First-principles data

With PBEsol, we obtain for ordered Mg₁.₅Zn₀.₅GeO₄ in R-3m a mass density of 4.772 g cm⁻³, a nearest-neighbor distance averaged over all atoms of 1.878 Å, a cell parameter a of 5.891 Å, a lattice parameter c of 14.29 Å and a ⟨dNN⟩ (Ge site, 4-fold coordination) of 1.801 Å.

With PET-OMat-S (machine-learned potential), we obtain for CoMnTiV in P4mm (remark: without LO-TO splitting) a maximum zone-center phonon frequency (no LO-TO splitting) of 348 1/cm.

Calculations on AlB₃P₃Sb in Amm2 with PBEsol yield an average DOS within approximately ±0.2 eV of the Fermi level of 0.167 states/eV per atom.

With PBE, we obtain for C₅TaZr₄ in I4/mmm (-0.8% [100] uniaxial strain) a calculated bandgap of 0.00 eV.